compound  space group  method  result
CoNi$_2$Pt  Pmm2  r2SCAN meta-GGA  average net Bader charge per Co atom 0.40 e; average net Bader charge per Ni atom 0.11 e; average net Bader charge per Pt atom -0.62 e
Rh4SnSi3  Pm  r2SCAN meta-GGA  formation enthalpy -0.7 eV atom⁻¹
RbBSe$_3$  P2$_1$/c  r2SCAN+rVV10  electron DOS effective mass 2.5 m_0; effective density of states in the conduction band at room temperature 9.8e+19 cm^-3; energy separation to the next conduction band 0.01 eV; hole effective mass m$_h$* 1.3 m_0; valence band DOS mass 1.8 m_0; valence-band effective DOS at room temperature 6.3e+19 cm^-3
Li$_4$CoGeO$_6$  C2  r2SCAN+U  mean-field transition temperature T$_{MF}$ 7.8 K; paramagnetic Curie temperature θ$_p$ 7.8 K; width of the magnon spectrum 7.5 meV; D$_{sw}$ 5.9 meV Å²; exchange stiffness A 0.02 pJ/m